Calculated properties

HSE06 gives an iron atom occupying a platinum lattice site (Fe_Pt) in rhombohedral Pt6Ga8Ge (R-3, No. 148) (1 in 12) a density of states within about 0.4 eV of the Fermi level of 0.201 states/eV per atom. LDA predicts that Ru2Al3 (Fmmm) has a density of states within about 0.4 eV of the Fermi level of 0.355 states/eV per atom. PBEsol gives triclinic Ti5Ni4P4 (P-1, No. 2) (remark: doubtful: it relaxed to a cell whose proportions differ from the given one's by over 8%) a density of states within about 0.4 eV of the Fermi level of 0.685 states/eV per atom. OFR2 predicts that P substituting for Te in CuCo2Te4 (I41/amd) (1 in 16) has a density of states within about 0.4 eV of the Fermi level of 0.410 states/eV per atom.